Ca$_3$Hg$_2$AsP$_3$ in Cm was studied in LDA (remark: doubtful: it includes the strain energy of another functional's geometry), where its formation energy referenced to the C2/m phases of Ca$_3$Hg$_2$As$_4$ and Ca$_3$Hg$_2$P$_4$ equals 9.131 meV per atom.